{"formula": "B2Te3S6", "sg": "R-3c", "xc": "DFT-HSE06", "calculated E_g^dir [eV]": 1.25}
{"formula": "Sc₂Ti₃IrO₁₂", "sg": "P2/c, No. 13", "xc": "r2SCAN+U", "calculated E_g^dir [eV]": 0.59}